Calculated properties

AgBaTeF [P4/nmm, tetragonal] by r²SCANh => theoretical bandgap 2.76 eV